Relaxed structures from a DFT study of these cases:
- HfCl4 adsorbed on a full inhibitor layer of aniline (bound by aniline + OH* → C6H6N* + H2O; 4.6 per nm²) on hydroxylated monoclinic HfO2(-111), with 2.3 terminal OH and 2.3 bridging OH per nm²
- the reaction [C6H6N]* + HfCl4 → Cl* + [C6H6N]HfCl3 at a full inhibitor layer of aniline (bound by aniline + OH* → C6H6N* + H2O; 4.6 per nm²) on hydroxylated monoclinic HfO2(-111), with 2.3 terminal OH and 2.3 bridging OH per nm²
- HfCl4 adsorbed on a full inhibitor layer of aniline (bound by aniline + OH* → C6H6N* + H2O; 4.6 per nm²), less one molecule per cell, on hydroxylated monoclinic HfO2(-111), with 2.3 terminal OH and 2.3 bridging OH per nm²
- the reaction [C6H6N]* + HfCl4 → Cl* + [C6H6N]HfCl3 at a full inhibitor layer of aniline (bound by aniline + OH* → C6H6N* + H2O; 4.6 per nm²), less one molecule per cell, on hydroxylated monoclinic HfO2(-111), with 2.3 terminal OH and 2.3 bridging OH per nm²
- the reaction O-H* + HfCl4 → O-HfCl3* + HCl at a full inhibitor layer of aniline (bound by aniline + OH* → C6H6N* + H2O; 4.6 per nm²), less one molecule per cell, on hydroxylated monoclinic HfO2(-111), with 2.3 terminal OH and 2.3 bridging OH per nm²

They can include metastable forms and reference structures, such as a clean host or a free molecule. Learned potentials proposed many of the starting structures, and made any amorphous part.

A slab (C36H42Hf36N6O72), relaxed in r2SCAN+rVV10 with the first 45 atoms held:
192
Lattice="11.8704 0 0 -4.9449 11.0328 0 0 0 30" pbc="T T F"
H 5.751 0.775 6.004
H 0.148 4.439 6
H 6.411 8.122 6.001
O 6.536 0.742 6.556
O 0.933 4.409 6.553
O 7.196 8.091 6.554
H 7.313 2.317 6.789
H 1.708 5.995 6.787
H -3.897 9.674 6.787
O 7.827 3.063 7.194
O 2.221 6.74 7.193
O -3.384 10.418 7.194
O 10.59 0.437 7.717
O 4.985 4.115 7.717
O -0.62 7.793 7.717
O 4.18 0.523 7.891
O -1.425 4.201 7.891
O 4.84 7.878 7.891
O 1.743 1.992 8.309
Hf 9.5 2.307 8.263
O 8.008 5.67 8.308
Hf 3.895 5.984 8.263
O 2.403 9.348 8.307
Hf -1.71 9.662 8.263
Hf 6.26 0.164 8.485
O 8.253 0.694 8.528
Hf 3.756 2.563 8.468
Hf 0.655 3.841 8.484
O 2.648 4.372 8.528
Hf -1.849 6.241 8.467
Hf 6.92 7.519 8.484
O -2.957 8.05 8.527
Hf 4.416 9.918 8.467
Hf 0.508 0.409 8.787
Hf 6.774 4.087 8.787
Hf 1.168 7.764 8.787
O 5.817 2.115 9.188
O 0.213 5.793 9.187
O 6.478 9.47 9.187
O -0.555 2.245 9.378
O 5.71 5.923 9.378
O 0.105 9.6 9.378
O 8.502 3.201 9.729
O 2.897 6.879 9.728
O -2.708 10.556 9.728
O 3.704 2.785 10.435
O -1.901 6.463 10.434
O 4.364 10.14 10.434
O 6.619 0.15 10.785
O 1.014 3.828 10.785
O 7.279 7.506 10.785
O 0.203 0.302 10.942
O 6.468 3.979 10.942
O 0.863 7.657 10.942
Hf 5.492 1.977 11.292
Hf -0.113 5.655 11.292
Hf 6.153 9.332 11.292
Hf -0.264 2.285 11.548
Hf 6.002 5.962 11.548
Hf 0.397 9.64 11.548
O 4.221 0.411 11.589
O -1.384 4.089 11.589
O 4.881 7.766 11.589
O 9.637 1.678 11.712
Hf 8.511 3.494 11.748
O 4.032 5.356 11.712
Hf 2.906 7.171 11.748
O -1.573 9.034 11.713
Hf -2.699 10.849 11.748
Hf 8.358 0.119 12
Hf 2.753 3.796 12
Hf -2.852 7.474 12
O 1.774 1.798 12.343
O 8.04 5.476 12.343
O 2.434 9.153 12.343
O 7.235 1.951 12.499
O 1.63 5.629 12.499
O -3.975 9.306 12.499
O 4.534 2.957 12.859
O -1.071 6.635 12.858
O 5.194 10.312 12.858
O -0.224 2.631 13.578
O 6.041 6.308 13.578
O 0.436 9.986 13.578
O 8.81 3.537 13.908
O 3.205 7.214 13.908
O -2.401 10.892 13.908
O 2.42 3.671 14.113
O -3.185 7.349 14.113
O 3.081 11.026 14.112
Hf 1.486 1.683 14.492
Hf 7.751 5.361 14.492
Hf 2.146 9.038 14.492
Hf 7.628 1.97 14.816
Hf 4.501 3.21 14.817
Hf 2.023 5.648 14.816
Hf -1.104 6.888 14.816
Hf -3.582 9.325 14.817
Hf 5.162 10.566 14.816
O 0.239 0.125 14.924
O 5.659 1.395 14.86
O 6.505 3.802 14.923
O 0.054 5.073 14.861
O 0.9 7.48 14.923
O 6.319 8.75 14.861
Hf -1.252 3.495 15.036
Hf 5.013 7.173 15.036
Hf -0.592 10.85 15.036
O 9.711 1.553 15.329
O 4.106 5.23 15.33
O -1.499 8.908 15.33
O 3.267 1.654 15.542
O -2.338 5.332 15.542
O 3.928 9.01 15.542
N 0.407 2.715 16.279
N 6.673 6.393 16.279
N 1.068 10.071 16.279
H 1.005 3.535 16.442
H 7.271 7.213 16.441
H 1.665 10.89 16.441
N 7.616 1.784 16.939
N 2.011 5.462 16.939
N -3.593 9.138 16.94
H 5.328 3.162 17.053
H -0.277 6.84 17.052
H 5.984 10.508 17.056
H 8.517 1.461 17.277
H 2.912 5.14 17.278
H -2.691 8.817 17.277
H 2.197 1.26 17.631
C 0.239 2.12 17.574
H 8.462 4.935 17.63
C 6.505 5.798 17.574
H 2.859 8.616 17.629
C 0.9 9.475 17.574
C 5.467 2.459 17.87
H 10.13 2.929 17.866
C -0.138 6.136 17.87
H 4.528 6.611 17.868
C 6.128 9.808 17.875
H -1.079 10.285 17.867
C 6.703 1.807 17.978
C 1.098 5.485 17.978
C 7.366 9.16 17.981
C 1.277 1.416 18.181
C 7.542 5.092 18.18
C 1.939 8.772 18.18
C -0.936 2.334 18.297
C 5.331 6.014 18.299
C -0.274 9.69 18.298
H 3.577 2.909 18.75
H -2.03 6.584 18.748
H 4.239 10.254 18.759
C 4.523 2.399 18.881
C -1.083 6.076 18.88
C 5.186 9.748 18.889
C 6.976 1.173 19.205
C 1.37 4.852 19.206
C 7.643 8.529 19.209
H 7.94 0.695 19.34
H 2.335 4.375 19.342
H -3.261 8.054 19.343
C 1.152 0.959 19.487
C 7.417 4.635 19.487
C 1.814 8.314 19.486
C 10.807 1.87 19.599
C 5.203 5.551 19.6
C -0.401 9.226 19.6
H 1.976 0.42 19.941
H 8.24 4.095 19.94
H 2.639 7.775 19.94
C 4.792 1.726 20.065
H 9.893 2.066 20.149
C -0.815 5.402 20.063
C 5.46 9.076 20.073
C 6.043 1.139 20.227
C -0.016 1.185 20.203
C 0.437 4.816 20.227
C 6.25 4.863 20.203
H 4.29 5.748 20.151
C 0.647 8.54 20.203
C 6.713 8.493 20.233
H -1.314 9.422 20.151
H 4.052 1.687 20.855
H -1.556 5.362 20.853
H 4.722 9.036 20.864
H 6.289 0.627 21.15
H -0.116 0.819 21.217
H 0.683 4.304 21.15
H 6.15 4.497 21.218
H 6.963 7.982 21.156
H 0.547 8.174 21.217

A slab (C36Cl4H42Hf37N6O72), relaxed in r2SCAN+rVV10 with the first 45 atoms held:
197
Lattice="11.8704 0 0 -4.9449 11.0328 0 0 0 32.5" pbc="T T F"
H 5.751 0.775 6.004
H 0.148 4.439 6
H 6.411 8.122 6.001
O 6.536 0.742 6.556
O 0.933 4.409 6.553
O 7.196 8.091 6.554
H 7.313 2.317 6.789
H 1.708 5.995 6.787
H -3.897 9.674 6.787
O 7.827 3.063 7.194
O 2.221 6.74 7.193
O -3.384 10.418 7.194
O 10.59 0.437 7.717
O 4.985 4.115 7.717
O -0.62 7.793 7.717
O 4.18 0.523 7.891
O -1.425 4.201 7.891
O 4.84 7.878 7.891
O 1.743 1.992 8.309
Hf 9.5 2.307 8.263
O 8.008 5.67 8.308
Hf 3.895 5.984 8.263
O 2.403 9.348 8.307
Hf -1.71 9.662 8.263
Hf 6.26 0.164 8.485
O 8.253 0.694 8.528
Hf 3.756 2.563 8.468
Hf 0.655 3.841 8.484
O 2.648 4.372 8.528
Hf -1.849 6.241 8.467
Hf 6.92 7.519 8.484
O -2.957 8.05 8.527
Hf 4.416 9.918 8.467
Hf 0.508 0.409 8.787
Hf 6.774 4.087 8.787
Hf 1.168 7.764 8.787
O 5.817 2.115 9.188
O 0.213 5.793 9.187
O 6.478 9.47 9.187
O -0.555 2.245 9.378
O 5.71 5.923 9.378
O 0.105 9.6 9.378
O 8.502 3.201 9.729
O 2.897 6.879 9.728
O -2.708 10.556 9.728
O 3.704 2.786 10.436
O -1.9 6.458 10.434
O 4.363 10.14 10.434
O 6.618 0.152 10.785
O 1.017 3.835 10.791
O 7.277 7.505 10.782
O 0.202 0.302 10.941
O 6.467 3.979 10.943
O 0.866 7.653 10.943
Hf 5.492 1.978 11.298
Hf -0.114 5.656 11.294
Hf 6.152 9.334 11.292
Hf -0.263 2.284 11.548
Hf 6.002 5.961 11.55
Hf 0.395 9.64 11.547
O 4.22 0.411 11.588
O -1.382 4.091 11.595
O 4.88 7.767 11.586
O 9.637 1.68 11.709
Hf 8.511 3.495 11.748
O 4.03 5.355 11.715
Hf 2.911 7.177 11.745
O -1.575 9.035 11.705
Hf -2.7 10.849 11.748
Hf 8.358 0.12 12
Hf 2.76 3.786 12.003
Hf -2.854 7.477 11.996
O 1.774 1.798 12.342
O 8.041 5.477 12.337
O 2.435 9.155 12.338
O 7.237 1.953 12.498
O 1.635 5.629 12.524
O -3.977 9.304 12.494
O 4.527 2.95 12.87
O -1.066 6.65 12.853
O 5.193 10.316 12.859
O -0.233 2.605 13.576
O 6.044 6.313 13.575
O 0.433 9.982 13.572
O 8.812 3.545 13.91
O 3.202 7.218 13.901
O -2.409 10.888 13.904
O 2.411 3.663 14.122
O -3.183 7.344 14.105
O 3.075 11.025 14.111
Hf 1.477 1.672 14.499
Hf 7.759 5.367 14.492
Hf 2.143 9.044 14.491
Hf 7.622 1.974 14.815
Hf 4.494 3.205 14.84
O 0.052 5.061 14.806
Hf 2.028 5.644 14.762
Hf -1.092 6.893 14.809
Hf -3.587 9.32 14.814
Hf 5.156 10.566 14.82
O 0.234 0.117 14.935
O 5.653 1.392 14.852
O 6.499 3.811 14.896
O 0.909 7.47 14.924
O 6.314 8.749 14.853
Hf -1.252 3.493 15.025
Hf 5.016 7.171 15.038
Hf -0.597 10.85 15.032
O 9.693 1.55 15.335
O 4.083 5.242 15.306
O -1.499 8.904 15.31
O 3.257 1.641 15.54
O 3.925 9.006 15.54
O -2.314 5.343 15.557
N 0.381 2.7 16.285
N 6.692 6.394 16.262
N 1.056 10.057 16.272
H 7.283 7.22 16.421
H 0.964 3.526 16.471
H 1.652 10.871 16.462
N 7.554 1.811 16.931
N -3.602 9.101 16.924
H 5.402 3.398 16.996
H 5.994 10.508 17.101
Cl 1.835 5.467 17.239
H 8.423 1.459 17.321
H -2.705 8.759 17.253
C 0.864 9.419 17.545
C 0.198 2.116 17.583
H 8.527 4.971 17.587
C 6.549 5.788 17.556
H 2.147 1.232 17.665
H 2.859 8.651 17.663
C 5.4 2.611 17.751
H 10.088 2.931 17.847
H -1.155 10.139 17.779
C 6.573 1.856 17.909
H 4.539 6.518 17.853
C 6.14 9.788 17.904
C 7.364 9.109 17.975
C 7.606 5.092 18.143
C 1.222 1.403 18.204
C 1.911 8.753 18.178
C -0.346 9.561 18.224
C -0.979 2.351 18.3
C 5.373 5.968 18.283
H 3.511 3.213 18.543
C 4.388 2.594 18.7
H 4.284 10.268 18.844
C 5.216 9.725 18.935
C 6.714 1.148 19.117
C 7.644 8.423 19.172
H 7.623 0.581 19.289
H -1.247 5.134 19.337
H -3.282 7.893 19.257
C 7.482 4.585 19.43
C 1.076 0.95 19.511
C 1.757 8.262 19.468
C -0.506 9.056 19.507
C 10.747 1.899 19.605
C 5.263 5.479 19.575
C 4.525 1.842 19.859
H 8.305 4.034 19.871
H 1.085 4.64 19.917
H 2.59 7.758 19.948
H 1.884 0.392 19.97
H -1.446 9.198 20.028
C 5.712 1.145 20.072
H 9.831 2.105 20.147
H 4.343 5.651 20.126
C 0.55 8.411 20.138
C 5.496 9.016 20.096
C -0.092 1.198 20.218
C 6.316 4.783 20.156
C 6.734 8.389 20.215
C -0.897 5.345 20.342
H 3.736 1.827 20.601
C 0.42 5.058 20.667
H 4.776 8.98 20.905
H 5.852 0.573 20.982
H 9.089 6.143 21.009
H 6.978 7.841 21.118
H 0.429 8.03 21.144
H -0.205 0.84 21.234
H 6.225 4.384 21.157
C -1.755 5.918 21.275
H 2.737 4.538 21.65
C 0.901 5.344 21.948
N 2.254 5.162 22.289
C -1.289 6.178 22.558
C 0.023 5.88 22.9
Cl 2.738 8.551 23.134
H -1.951 6.598 23.306
Cl 5.46 5.912 23.409
Hf 3.197 6.328 23.623
H 0.356 6.034 23.923
Cl 2.492 5.795 25.772

A slab (C30ClH36Hf36N5O72), relaxed in r2SCAN+rVV10 with the first 45 atoms held:
180
Lattice="11.8704 0 0 -4.9449 11.0328 0 0 0 32.5" pbc="T T F"
H 5.751 0.775 6.004
H 0.148 4.439 6
H 6.411 8.122 6.001
O 6.536 0.742 6.556
O 0.933 4.409 6.553
O 7.196 8.091 6.554
H 7.313 2.317 6.789
H 1.708 5.995 6.787
H -3.897 9.674 6.787
O 7.827 3.063 7.194
O 2.221 6.74 7.193
O -3.384 10.418 7.194
O 10.59 0.437 7.717
O 4.985 4.115 7.717
O -0.62 7.793 7.717
O 4.18 0.523 7.891
O -1.425 4.201 7.891
O 4.84 7.878 7.891
O 1.743 1.992 8.309
Hf 9.5 2.307 8.263
O 8.008 5.67 8.308
Hf 3.895 5.984 8.263
O 2.403 9.348 8.307
Hf -1.71 9.662 8.263
Hf 6.26 0.164 8.485
O 8.253 0.694 8.528
Hf 3.756 2.563 8.468
Hf 0.655 3.841 8.484
O 2.648 4.372 8.528
Hf -1.849 6.241 8.467
Hf 6.92 7.519 8.484
O -2.957 8.05 8.527
Hf 4.416 9.918 8.467
Hf 0.508 0.409 8.787
Hf 6.774 4.087 8.787
Hf 1.168 7.764 8.787
O 5.817 2.115 9.188
O 0.213 5.793 9.187
O 6.478 9.47 9.187
O -0.555 2.245 9.378
O 5.71 5.923 9.378
O 0.105 9.6 9.378
O 8.502 3.201 9.729
O 2.897 6.879 9.728
O -2.708 10.556 9.728
O 3.705 2.785 10.436
O -1.9 6.459 10.434
O 4.362 10.14 10.434
O 6.618 0.151 10.786
O 1.017 3.835 10.791
O 7.277 7.505 10.783
O 0.202 0.302 10.941
O 6.467 3.978 10.943
O 0.866 7.653 10.943
Hf 5.493 1.977 11.298
Hf -0.114 5.656 11.294
Hf 6.15 9.334 11.294
Hf -0.263 2.284 11.547
Hf 6.003 5.96 11.55
Hf 0.395 9.64 11.548
O 4.221 0.411 11.587
O -1.383 4.091 11.593
O 4.88 7.766 11.587
O 9.637 1.679 11.71
Hf 8.51 3.494 11.749
O 4.03 5.355 11.715
Hf 2.911 7.177 11.744
O -1.575 9.035 11.705
Hf -2.699 10.85 11.747
Hf 8.359 0.119 12.003
Hf 2.761 3.786 12.001
Hf -2.854 7.476 11.996
O 1.775 1.798 12.339
O 8.042 5.476 12.339
O 2.433 9.154 12.341
O 7.237 1.951 12.5
O 1.635 5.629 12.522
O -3.975 9.305 12.493
O 4.528 2.947 12.87
O -1.066 6.653 12.853
O 5.189 10.311 12.861
O -0.231 2.612 13.573
O 6.046 6.311 13.575
O 0.43 9.981 13.577
O 8.811 3.544 13.911
O 3.199 7.217 13.9
O -2.402 10.89 13.901
O 2.411 3.663 14.118
O -3.184 7.344 14.105
O 3.074 11.022 14.116
Hf 1.478 1.675 14.495
Hf 7.757 5.365 14.494
Hf 2.141 9.042 14.493
Hf 7.624 1.972 14.819
Hf 4.495 3.206 14.839
O 0.048 5.064 14.8
Hf 2.026 5.642 14.76
Hf -1.095 6.893 14.809
O 6.315 8.747 14.846
Hf -3.585 9.323 14.804
Hf 5.154 10.561 14.825
O 0.234 0.119 14.909
O 5.656 1.391 14.863
O 6.498 3.809 14.898
O 0.907 7.469 14.933
Hf -1.253 3.494 15.024
Hf 5.016 7.172 15.036
Hf -0.598 10.851 15.037
O 9.697 1.548 15.333
O 4.084 5.241 15.298
O -1.506 8.905 15.318
O 3.258 1.642 15.541
O 3.92 8.999 15.54
O -2.317 5.344 15.557
N 0.384 2.704 16.275
N 6.684 6.394 16.271
N 1.05 10.054 16.288
H 7.28 7.217 16.424
H 0.966 3.532 16.458
H 1.649 10.861 16.498
N 7.573 1.825 16.937
N -3.628 9.145 16.92
H 5.399 3.376 17.006
H 6.04 10.657 17.006
Cl 1.838 5.424 17.227
H 8.45 1.49 17.322
H -2.752 8.789 17.288
C 0.824 9.39 17.541
C 0.192 2.137 17.579
C 6.545 5.796 17.57
H 2.116 1.206 17.663
H 8.583 5.147 17.681
H 2.774 8.513 17.652
C 5.411 2.593 17.764
H 10.109 3.022 17.846
H 4.47 6.351 17.788
C 6.088 9.893 17.781
H -1.152 10.216 17.796
C 6.596 1.857 17.92
C 7.285 9.174 17.92
C 1.196 1.4 18.201
C 7.637 5.205 18.206
C 1.821 8.636 18.153
C -0.387 9.564 18.214
C -0.977 2.412 18.296
C 5.337 5.894 18.258
H 3.508 3.157 18.556
H 4.18 10.399 18.59
C 4.395 2.552 18.707
C 5.093 9.838 18.744
C 6.744 1.145 19.125
C 7.471 8.479 19.129
H 7.664 0.599 19.301
H -3.48 7.921 19.272
C 1.61 8.062 19.401
C 1.033 0.945 19.505
C 7.521 4.738 19.51
C -0.606 8.982 19.455
C 10.729 1.953 19.596
C 5.224 5.424 19.558
C 4.538 1.792 19.861
H 2.4 7.472 19.851
C 5.275 9.107 19.91
H 1.825 0.366 19.966
H 8.382 4.289 19.993
H -1.547 9.15 19.966
C 5.736 1.114 20.073
H 9.812 2.174 20.13
H 4.274 5.508 20.073
C 0.395 8.223 20.053
C 6.49 8.456 20.106
C -0.132 1.218 20.207
C 6.317 4.848 20.193
H 3.749 1.767 20.601
H 4.495 9.069 20.661
H 5.883 0.54 20.98
H 0.229 7.769 21.023
H 6.665 7.894 21.016
H -0.262 0.849 21.217
H 6.225 4.472 21.205

A slab (C30Cl4H37Hf37N5O73), relaxed in r2SCAN+rVV10 with the first 45 atoms held:
186
Lattice="11.8704 0 0 -4.9449 11.0328 0 0 0 30" pbc="T T F"
H 5.751 0.775 6.004
H 0.148 4.439 6
H 6.411 8.122 6.001
O 6.536 0.742 6.556
O 0.933 4.409 6.553
O 7.196 8.091 6.554
H 7.313 2.317 6.789
H 1.708 5.995 6.787
H -3.897 9.674 6.787
O 7.827 3.063 7.194
O 2.221 6.74 7.193
O -3.384 10.418 7.194
O 10.59 0.437 7.717
O 4.985 4.115 7.717
O -0.62 7.793 7.717
O 4.18 0.523 7.891
O -1.425 4.201 7.891
O 4.84 7.878 7.891
O 1.743 1.992 8.309
Hf 9.5 2.307 8.263
O 8.008 5.67 8.308
Hf 3.895 5.984 8.263
O 2.403 9.348 8.307
Hf -1.71 9.662 8.263
Hf 6.26 0.164 8.485
O 8.253 0.694 8.528
Hf 3.756 2.563 8.468
Hf 0.655 3.841 8.484
O 2.648 4.372 8.528
Hf -1.849 6.241 8.467
Hf 6.92 7.519 8.484
O -2.957 8.05 8.527
Hf 4.416 9.918 8.467
Hf 0.508 0.409 8.787
Hf 6.774 4.087 8.787
Hf 1.168 7.764 8.787
O 5.817 2.115 9.188
O 0.213 5.793 9.187
O 6.478 9.47 9.187
O -0.555 2.245 9.378
O 5.71 5.923 9.378
O 0.105 9.6 9.378
O 8.502 3.201 9.729
O 2.897 6.879 9.728
O -2.708 10.556 9.728
O 3.704 2.769 10.431
O -1.898 6.462 10.434
O 4.361 10.137 10.433
O 6.614 0.151 10.797
O 1.013 3.836 10.779
O 7.28 7.512 10.793
O 0.194 0.295 10.929
O 6.466 3.974 10.945
O 0.865 7.658 10.948
Hf 5.486 1.982 11.315
Hf -0.11 5.651 11.287
Hf 6.151 9.34 11.288
Hf -0.275 2.284 11.511
Hf 6.005 5.961 11.545
O 4.229 0.398 11.603
O -1.394 4.092 11.585
O 4.881 7.771 11.597
Hf 0.399 9.642 11.595
O 9.624 1.68 11.692
O 4.031 5.362 11.697
Hf 2.903 7.181 11.748
O -1.569 9.027 11.719
Hf -2.678 10.839 11.738
Hf 8.501 3.484 11.755
Hf 8.345 0.125 12.005
Hf 2.778 3.798 11.978
Hf -2.851 7.467 11.997
O 1.766 1.782 12.295
O 8.045 5.464 12.336
O 2.432 9.164 12.342
O 7.22 1.945 12.528
O 1.624 5.631 12.517
O -3.955 9.328 12.502
O 5.189 10.334 12.839
O 4.525 2.937 12.88
O -1.056 6.639 12.855
O -0.238 2.625 13.531
O 6.033 6.289 13.562
O 0.413 9.926 13.658
O 8.805 3.508 13.931
O 3.163 7.211 13.893
O 2.407 3.678 14.044
O -2.33 10.965 13.975
O -3.198 7.325 14.084
O 3.065 11.028 14.123
Hf 1.455 1.686 14.39
Hf 7.741 5.36 14.496
Hf 2.132 9.007 14.5
O 0.037 5.026 14.841
Hf 1.991 5.589 14.786
Hf -1.104 6.866 14.804
O 6.311 8.755 14.774
Hf -3.588 9.311 14.795
Hf 5.166 10.556 14.788
O 0.256 0.102 14.899
Hf 7.542 1.934 14.876
Hf 4.483 3.301 14.895
O 6.49 3.79 14.866
O 5.554 1.38 14.984
Hf -1.279 3.462 15.001
Hf 5.007 7.196 15.004
O 0.917 7.399 15.037
Hf -0.61 10.788 15.225
O 9.797 1.539 15.278
O 4.049 5.307 15.292
O -1.513 8.847 15.283
O -2.334 5.326 15.541
O 3.946 9.004 15.517
O 3.031 1.909 15.699
O 0.424 2.574 16.108
N 6.675 6.415 16.223
H 7.279 7.249 16.349
N 1.174 9.932 16.315
H 1.758 10.758 16.496
H 0.04 1.889 16.695
H 8.827 1.642 16.817
N 7.819 1.687 16.944
N -3.672 8.903 16.855
N 2.062 4.767 16.969
H -0.678 5.002 17.026
H -2.727 8.653 17.121
H 5.807 10.129 17.189
H 2.974 5.111 17.277
Cl 4.811 3.295 17.445
H -0.759 8.41 17.45
C 1.24 9.173 17.527
Cl 3.389 0.023 17.634
C 6.424 5.97 17.564
Hf 2.447 2.487 17.687
H 8.111 4.661 17.676
H 4.69 7.246 17.796
H 3.265 9.748 17.898
C -0.214 4.864 17.989
C 0.152 8.461 18.03
C 7.472 9.049 18.028
C 1.187 4.846 18.091
C 6.228 9.68 18.087
C 7.274 5.086 18.22
C 7.684 1.596 18.339
C 5.331 6.492 18.259
C 2.408 9.218 18.292
H 5.637 0.941 18.427
H 9.743 2.164 18.636
Cl 0.489 1.471 18.701
C 6.522 1.184 18.993
H -2.089 4.797 19.005
C 8.82 1.86 19.123
C -1.012 4.769 19.113
H -2.897 8.074 19.213
C 8.009 8.573 19.238
C 0.194 7.912 19.303
C 5.568 9.861 19.292
H 4.646 10.424 19.316
C 1.736 4.817 19.38
C 7.03 4.725 19.54
H 2.81 4.891 19.495
C 5.088 6.134 19.576
C 2.454 8.654 19.558
H -0.677 7.403 19.692
Cl 3.307 2.267 19.948
H 7.683 4.015 20.032
H 4.249 6.574 20.101
C 1.337 8.018 20.082
H 3.36 8.743 20.144
C 5.937 5.242 20.22
C 6.503 1.05 20.375
C -0.446 4.653 20.382
C 7.345 8.738 20.438
C 8.802 1.715 20.5
C 0.929 4.702 20.509
C 6.115 9.389 20.475
H 5.585 0.725 20.849
C 7.634 1.311 21.14
H 9.71 1.906 21.063
H 1.357 7.605 21.083
H 5.748 4.949 21.246
H -1.081 4.554 21.254
H 7.794 8.365 21.351
H 5.6 9.547 21.415
H 1.398 4.638 21.483
H 7.608 1.194 22.217

A slab (C30Cl4H37Hf37N5O73), relaxed in r2SCAN+rVV10 with the first 45 atoms held:
186
Lattice="11.8704 0 0 -4.9449 11.0328 0 0 0 30" pbc="T T F"
H 5.751 0.775 6.004
H 0.148 4.439 6
H 6.411 8.122 6.001
O 6.536 0.742 6.556
O 0.933 4.409 6.553
O 7.196 8.091 6.554
H 7.313 2.317 6.789
H 1.708 5.995 6.787
H -3.897 9.674 6.787
O 7.827 3.063 7.194
O 2.221 6.74 7.193
O -3.384 10.418 7.194
O 10.59 0.437 7.717
O 4.985 4.115 7.717
O -0.62 7.793 7.717
O 4.18 0.523 7.891
O -1.425 4.201 7.891
O 4.84 7.878 7.891
O 1.743 1.992 8.309
Hf 9.5 2.307 8.263
O 8.008 5.67 8.308
Hf 3.895 5.984 8.263
O 2.403 9.348 8.307
Hf -1.71 9.662 8.263
Hf 6.26 0.164 8.485
O 8.253 0.694 8.528
Hf 3.756 2.563 8.468
Hf 0.655 3.841 8.484
O 2.648 4.372 8.528
Hf -1.849 6.241 8.467
Hf 6.92 7.519 8.484
O -2.957 8.05 8.527
Hf 4.416 9.918 8.467
Hf 0.508 0.409 8.787
Hf 6.774 4.087 8.787
Hf 1.168 7.764 8.787
O 5.817 2.115 9.188
O 0.213 5.793 9.187
O 6.478 9.47 9.187
O -0.555 2.245 9.378
O 5.71 5.923 9.378
O 0.105 9.6 9.378
O 8.502 3.201 9.729
O 2.897 6.879 9.728
O -2.708 10.556 9.728
O 3.707 2.787 10.432
O -1.899 6.469 10.435
O 4.365 10.142 10.436
O 6.621 0.151 10.789
O 1.014 3.831 10.782
O 7.281 7.507 10.789
O 0.202 0.299 10.944
O 6.47 3.981 10.943
O 0.863 7.66 10.943
Hf 5.495 1.978 11.293
Hf -0.113 5.656 11.294
Hf 6.148 9.335 11.297
Hf -0.267 2.287 11.543
Hf 6.004 5.965 11.548
O 4.221 0.411 11.576
O -1.388 4.09 11.567
O 4.879 7.767 11.582
Hf 0.397 9.642 11.556
O 9.637 1.674 11.712
Hf 8.514 3.493 11.747
O 4.035 5.362 11.713
Hf 2.904 7.176 11.75
O -1.572 9.032 11.718
Hf -2.695 10.851 11.742
Hf 8.361 0.115 12.007
Hf 2.758 3.804 11.988
Hf -2.846 7.467 12.002
O 1.775 1.803 12.331
O 8.042 5.473 12.347
O 2.43 9.157 12.349
O 7.237 1.953 12.504
O 1.629 5.632 12.496
O -3.971 9.303 12.503
O 4.532 2.955 12.855
O -1.077 6.622 12.87
O 5.179 10.29 12.872
O -0.241 2.647 13.564
O 6.049 6.328 13.575
O 0.433 9.995 13.589
O 8.838 3.536 13.908
O 3.206 7.218 13.908
O -2.369 10.902 13.891
O 8.033 0 14.125
O 2.427 3.68 14.093
O -3.188 7.348 14.123
Hf 1.495 1.702 14.457
Hf 7.757 5.362 14.493
Hf 2.146 9.042 14.499
O 0.241 0.132 14.783
Hf 7.625 1.977 14.809
Hf 4.496 3.215 14.816
Hf 2.019 5.64 14.818
Hf -1.103 6.879 14.837
Hf -3.566 9.344 14.762
Hf 5.166 10.572 14.84
O 5.652 1.402 14.857
O 6.504 3.811 14.891
O 0.047 5.075 14.879
O 0.901 7.482 14.912
O 6.326 8.766 14.9
Hf 5.011 7.181 15.028
Hf -1.245 3.483 15.055
Hf -0.591 10.861 15.056
O 4.1 5.236 15.333
O -1.514 8.903 15.335
O 9.709 1.563 15.367
O 3.25 1.667 15.54
O -2.345 5.317 15.554
O 3.931 9.006 15.557
O 0.406 2.611 16.115
N 6.66 6.397 16.288
N 1.083 10.076 16.285
H 1.683 10.896 16.44
H 7.243 7.221 16.463
H 0.917 3.203 16.686
H 11.505 0.385 16.948
N 7.561 1.817 16.92
N 1.959 5.424 16.928
N -3.61 9.367 16.91
H 5.292 3.237 17.027
H -0.138 7.064 17.031
H 8.453 1.495 17.276
H 2.824 5.069 17.323
H -2.851 8.82 17.305
C 6.427 5.813 17.58
C 0.917 9.486 17.583
H 8.35 4.882 17.725
C -0.184 6.244 17.747
H 2.915 8.72 17.692
C 6.375 10.665 17.708
C 5.397 2.496 17.818
H 4.451 6.667 17.775
C 7.282 9.587 17.841
H -1.09 10.236 17.838
C 6.618 1.822 17.937
C 0.951 5.427 17.879
C 7.414 5.081 18.234
C 5.226 6.065 18.249
C 1.971 8.825 18.215
C -0.279 9.662 18.281
H -2.069 6.859 18.544
H 9.747 0.761 18.594
H 3.495 2.952 18.672
C -1.217 6.201 18.671
C 5.426 10.912 18.682
C 4.433 2.429 18.812
C 1.019 4.615 19.027
C 7.153 8.764 18.981
C 6.85 1.14 19.144
H 7.822 7.917 19.099
H 1.899 4.002 19.189
H 7.781 0.602 19.27
C 7.213 4.635 19.536
C 5.021 5.611 19.545
C 1.825 8.353 19.515
C -0.423 9.188 19.577
C -1.151 5.364 19.776
C 5.314 10.097 19.815
C 6.181 8.997 19.928
C 4.68 1.747 19.995
H 7.988 4.059 20.026
C -0.007 4.592 19.957
H 4.081 5.818 20.045
H 2.658 7.85 19.995
H -1.354 9.362 20.108
Cl 1.358 0.809 20.195
C 5.913 1.126 20.161
C 6.023 4.902 20.199
C 0.629 8.527 20.2
H -1.952 5.344 20.504
H 4.47 10.203 20.492
H 3.934 1.715 20.777
H 0.093 3.972 20.841
H 6.088 8.322 20.769
H 6.137 0.597 21.081
H 5.866 4.54 21.207
H 0.518 8.154 21.21
Cl 9.512 2.003 21.262
Hf 11.444 0.767 21.696
Cl 6.177 9.979 23.108
Cl 0.517 2.221 23.24
